First-principles data

a single Ni adatom at a close-packed step of Au(100) by RPBE (remark: the same calculation in r2SCAN+rVV10 missed its lab check on metal adatoms) => adatom binding energy at the foot of the step, relative to the free atom (negative if bound) -3.109 eV
isolated Mg atom adsorbed at the B-type ledge of Pd(111) (triangular microfacet geometry) by PBEsol (remark: the same calculation in r2SCAN+rVV10 missed its lab check on metal adatoms; the program warned about an electronic state) => adatom binding energy at the foot of the step, relative to the free atom (negative if bound) -3.646 eV
a single Mo adatom at a close-packed step of Ag(100) by RPBE (remark: the same calculation in r2SCAN+rVV10 missed its lab check on metal adatoms; the adatom is metastable, as it's lower once it enters or rearranges the surface) => adatom binding energy at the foot of the step, relative to the free atom (negative if bound) -1.946 eV
one Ni adatom at the A step of Re(0001), the step with a square microfacet by RPBE (remark: the same calculation in r2SCAN+rVV10 missed its lab check on metal adatoms) => adatom binding energy at the foot of the step, relative to the free atom (negative if bound) -4.752 eV